First-principles data

* Mo$_2$InGaO$_8$ (Imm2), under an applied pressure of 5 GPa: DFT-HSE06 magnetic moment per atom 0.17 μB per atom